DFT results

GGA-PBEsol predicts that monoclinic ordered Ba2AsCl0.5Br0.5 [P2/m, No. 10] (remark: without LO-TO splitting) has a highest phonon wavenumber at q = 0 (without LO–TO splitting) of 151 cm-1. r²SCAN gives Ru2HfSi [P4/mmm] a θD from the mean sound velocity of 445.6 K.